Calculations on the band of the Si-H stretch of SiH bonded to three Si (2 modes per cell) at the reacting site before the step SiH3Cl(g) → SiH3* + Cl* (at two bonded surface atoms (bare Si and bare Si)) on Si(110) covered with hydrogen except at the reacting site (cell covering 1.3 square nanometres) with r²SCAN+rVV10 yield a mean length of the stretching bonds of 1.495 Å and a Cartesian force constant between the bond's two atoms (along the bond) of 15.8 eV/Å².
Calculations on the band of the Mo-N stretch of NH2 bonded to Mo (mixed with the wag of NH2 bonded to Mo; one mode per cell) at the reacting site after the step O-MoCl4* + NH3 → O-MoCl3(NH2)* + HCl (earlier: MoCl5 binds at O-H and loses Cl as HCl) on α-cristobalite SiO2(101) slab bearing 4.9 single silanols (≡Si-OH) per square nanometer of surface (cell covering 1.6 square nanometres) with r²SCAN+rVV10 (remark: the product may have lower forms) yield a mean length of the stretching bonds of 1.917 Å, a Cartesian force constant between the bond's two atoms (along the bond) of 19.6 eV/Å² and a share of the named motion in the band of 50 %.
Calculations on the band of the Al-O stretch of OH bonded to two Al (mixed with the motion of the slab's own bonds; 2 modes per cell) at the reacting site after the step O-H* + O-HfCl3* → (O)2HfCl2* + HCl (earlier: HfCl4 binds at O-H and loses Cl as HCl) on α-Al2O3(0001) (hydroxylated, bridging OH: 15.3 nm⁻²) (cell covering 1.4 square nanometres) with r²SCAN+rVV10 (remark: the product may have lower forms) yield a mean length of the stretching bonds of 1.814 Å and a Cartesian force constant between the bond's two atoms (along the bond) of 11.1 eV/Å².
Calculations on the band of the Hf-O stretch of OH bonded to two Hf (mixed with the skeletal bend at Hf bonded to three Cl and three O; one mode per cell) at the reacting site before the step O-HfCl3* + H2O → O-HfCl2(OH)* + HCl (earlier: HfCl4 binds at O-H and loses Cl as HCl) on OH-covered monoclinic HfO2(-111) (2.3 terminal OH nm⁻², 2.3 bridging OH nm⁻²) (cell covering 1.3 square nanometres) with DFT (PBEsol) yield a mean length of the stretching bonds of 2.143 Å.
With DFT (PBEsol), we obtain for the band of the less bonded N-H stretch of hydrogen-bonded NH2 bonded to Al (one mode per cell) at the reacting site after the step N-H* + SiMe3(NMe2) → N-SiMe3* + HNMe2 on AlN(10-10) passivated with one NH2 group on every outermost Al and one H atom on every outermost N (cell covering 0.9 square nanometres) (remark: the product may have lower forms) a mean length of the stretching bonds of 1.022 Å.
Calculations on the band of the C-H stretch of CH bonded to two C and Hf (5 modes per cell) at the reacting site after the step N-H* + HfCp(NMe2)3 → N-Hf(C5H5)(NMe2)2* + HNMe2 on β-Si3N4(0001) with 6.0 NH2 and 6.0 NH per nm² (1.5 nm² cell) with r²SCAN+rVV10 (remark: the product may have lower forms) yield a mean length of the stretching bonds of 1.081 Å and a Cartesian force constant between the bond's two atoms (along the bond) of 33.5 eV/Å².
Calculations on the band of the C-H stretch of CH bonded to two C (4 modes per cell) at the reacting site after the step aniline → NHPh* + H* (aniline dissociates at a bond to H) on bare (111)-oriented Cu (cell covering 0.9 square nanometres) with rev-vdW-DF2 (remark: the product may have lower forms) yield a mean length of the stretching bonds of 1.094 Å.
Calculations on the band of the Mo-Cl stretch of Cl bonded to Mo (mixed with the skeletal bend at Mo bonded to Cl and three O; one mode per cell) at the reacting site after the step O-H* + MoO2Cl2 → O-MoO2Cl* + HCl on bixbyite In2O3(111) hydroxylated to 3.4 bridging OH groups per nm² (cell covering 1.8 square nanometres) with DFT (PBEsol) (remark: the product may have lower forms) yield a mean length of the stretching bonds of 2.258 Å.